First-principles data

* O$_6$SnSrTe (No. 149), Al dopant on a Sn site: HSE (remark: further charges may be stable) transition level above valence band (0/-1) 1.25 eV, transition level below conduction band (0/-1) 3.34 eV
* Ag2Al2Te3S (C2), Cr on Al's site, in the growth that favours it most: r²SCAN+rVV10 with HSE06 band edges formation energy with Fermi level at valence band top (charge +2) 1.16 eV, formation energy with Fermi level at valence band top (charge +1) 0.67 eV, formation energy with Fermi level at valence band top (charge 0) 1.08 eV, formation energy with Fermi level at valence band top (charge -1) 2.29 eV, formation energy with Fermi level at valence band top (charge -2) 4.35 eV, formation energy with Fermi level at valence band top (charge -3) 7.44 eV
* In$_2$O$_{16}$Rb$_2$Te$_6$ (No. 2), In antisite on the Rb site, Δμ at the growth limit of lowest defect ΔH$_f$: r²SCAN with HSE06 band edges (remark: further charges may be stable) formation energy with Fermi level in mid gap 2.47 eV
* (10$\bar{1}$1)-oriented AlFe$_4$Si$_2$V surface (No. 166), outermost layer Fe, subsurface Si, Fe and V, from the bulk band edges: HSE ionization potential 4.29 eV
* Fe0.5Ni0.5Si (P213), random alloy: r²SCAN mixing energy -57.6 meV/atom, interaction parameter -0.461 eV per shared site, density 6.55 g/cm³, volume above Vegard's law -2.1 %
* Sc1.25Gd0.75O3 (Ia-3), random alloy: r²SCAN mean nearest neighbour distances (Sc–O) 2.15 Å, mean nearest neighbour distances (Gd–O) 2.29 Å
* Zn3P2S8 (P-4n2), (111) surface, ending in 4 S over 3 Zn: r²SCAN filled surface states above valence top 0.16 eV, tensile surface stress averaged over directions -0.2 N/m
* α-Al$_2$O$_3$ (No. 167), Be dopant on an Al site, Δμ at the growth limit of lowest defect ΔH$_f$: r²SCAN with HSE06 band edges formation energy with Fermi level in mid gap 0.34 eV
* In0.375Ga0.625Se (R3m), random alloy: HSE calculated band gap 1.52 eV
* Ba$_2$C$_2$F$_3$O$_6$Y (No. 60), Mg dopant on an Y site: DD-RSH-CAM (remark: further charges may be stable) transition level above valence band (0/-1) 2.84 eV, transition level below conduction band (0/-1) 7.29 eV
* GeNiTa (No. 62), neutral Ni vacancy, under nickel-rich conditions: r²SCAN defect formation energy 1.06 eV
* Ag2CuPSe4 (I-4), (110) surface, ending in Se over AgCu, from the bulk band edges: HSE ionization potential 6.46 eV
* CsTbP4O12 (P21), (10-1) surface, ending in half a plane of O over 2 O, half a plane of O and TbP: r²SCAN (remark: 4f levels left out) filled surface states above valence top 0.68 eV, empty surface states below conduction bottom 0.17 eV, tensile surface stress averaged over directions 0.2 N/m
* Ba$_4$Bi$_2$O (No. 107), O self-interstitial: HSE (remark: further charges may be stable) transition level above valence band (0/-2) 0.17 eV, transition level below conduction band (0/-2) 0.90 eV
* BFeLa (No. 129): r²SCAN+rVV10 layer thickness between outermost nuclei 5.32 Å, layer strain when freed -0.4 %, layer spacing in the crystal 9.23 Å, shortest contact between layers 4.56 Å
* monoclinic HfO$_2$ (No. 14), Ca dopant on a Hf site adjacent to an In dopant on a Hf site: r²SCAN binding energy (positive if they attract) (Ca_Hf(-2) + In_Hf(-1) → Ca_Hf–In_Hf(-3)) -0.33 eV